First-principles data

We ran GW (G0W0@PBEsol) on antifluorite sodium sulfide ((001) biaxial strain, ε = -2%) and found that its theoretical smallest direct gap is 4.309 eV.
When LiBeAs in P4/nmm (on the lattice of LiBeP) is calculated with DFT (LDA), the theoretical smallest direct gap is 1.328 eV.